Calculated properties

güggenite (MgCu2O3), under +6.75% shear between [001] and [010]; LAK; density of states within about 0.4 eV of the Fermi energy 0.351 states/eV per atom
CaSn4Se5 (R-3m); PET-OMAD-S (machine-learned potential); volume per atom 26.3 Å³/atom
Zr3Bi2P (Cmcm); DFT-r2SCAN; Debye temperature Θ_D from the average sound velocity 316.5 K
manganese tetraboride (Immm); TM (remark: doubtful: it includes the strain energy of another functional's geometry); formation energy -0.31 eV per atom